{"compound": "chlorinated rutile TiO2(110), with 2.6 terminal Cl and 2.6 bridging Cl per nm²", "system": "F atom (bonded to Ti of the surface) of reacted F2 (split into 2 × F (on Ti)), θ = 0.87 nm⁻²", "method": "r²SCAN on r²SCAN+rVV10 geometries", "remark": "other products may be lower", "Q_Bader of F (ground state) [e]": -0.59, "atoms-in-molecules (AIM) charge on F with the core vacancy present and its charge counted [e]": 0.04, "gain in QTAIM electron population of the adsorbate due to the core hole (exaggerates the charge transfer)": 0.36}
{"compound": "reaction SiH4* → SiH3* + H* on Si-terminated NbSi2(10-12) precovered with 3.9 N(CH3)2 per nm²", "system": "A = 1.53 nm²", "method": "harmonic transition-state theory on optB88-vdW//rev-vdW-DF2", "remark": "the same calculation in rev-vdW-DF2 missed its lab check on clean surfaces' barriers; the layer rearranges into a higher form than its reference, and a lower one may exist; any barrier to entering the layer is left out", "common logarithm of the reaction probability per surface collision from the gas phase at 300 °C, layer blocking not included": -2.0}
{"compound": "amorphous indium-gallium oxide (1:5 In:Ga)", "system": "O atom (bonded to 3 Ga; 2.52 Å from the defect) at an O vacancy with one H 3.0 Å away (charge -1; as H on metal; the missing O was bonded to 3 Ga; the metals nearest to the vacant site are Ga at 1.4 Å, Ga at 1.7 Å, Ga at 2.2 Å, Ga at 3.5 Å and Ga at 3.5 Å)", "method": "r²SCAN", "remark": "such values missed their lab check; a learned potential made the glass; metals trap two of the electrons, and in HSE06 such forms are almost never as stable as charge +1; includes a lasting rearrangement of the glass", "¹⁷O QCC (C_Q) [MHz]": 4.34, "asymmetry η_Q of the quadrupole coupling tensor": 0.21}
{"compound": "CH3NC(CH3)NCH2 adsorbed on Ru(10-15) precovered with 17.7 Si per nm²", "system": "1.35 nm² cell", "method": "rev-vdW-DF2", "remark": "an adsorbed state may be short-lived; the layer is metastable", "nearest-neighbour C_ads–Si_surf distance [Å]": 1.99, "nearest-neighbour N_ads–Si_surf distance [Å]": 1.82, "maximum C–N bond distance in the adsorbate [Å]": 1.48, "r(C–C) within the adsorbate [Å]": 1.50}